crystal, space group, functional, volume [Å³ per atom]
BaCaMg4Bi4, Cmme, r²SCAN+D3(BJ), 30.4